[r²SCAN-L] Ba₂Sb₃AsP₂ [P1, No. 1]: theoretical direct band gap = 0.769 eV
[DFT-r2SCAN] Ca2Ir3Si [R-3m]: V/N = 17.3 Å³/atom
[HSE06+D3] CS₂ [Cmce, No. 64]: lowest q = 0 optical phonon frequency ν_opt (minus sign if imaginary) = 26.71 cm-1
[DFT-r2SCAN] zirconium platinum germanide (ZrPtGe) [Pnma, No. 62], +0.5% (001) biaxial strain: longest Ge–neighbour distance in the first coordination sphere = 2.907 Å, strain perpendicular to the (001) plane = -0.370 %
[rev-vdW-DF2] cobalt platinum palladium silicide (CoPtPd₂Si₅) [P3m1, No. 156], -3% [0001] uniaxial strain: density of states within about 0.2 eV of the Fermi energy = 0.416 states/eV per atom
[r²SCAN+D3(BJ)-ATM] Sn₂SSe₃ [C2/m, No. 12], C2/m ordering, 39% unlike pairs: V/N = 32.4 Å³/atom
[DFT-r2SCAN] Cd₅Zn₂S₆Se [R3m, No. 160], -3% [0001] uniaxial strain: V/N = 23.9 Å³/atom
[DFT (LDA)] CN₂OTe₂ [P2₁2₁2₁, No. 19] (remark: doubtful: it includes the strain energy of another functional's geometry): enthalpy of formation = 0.42 eV atom⁻¹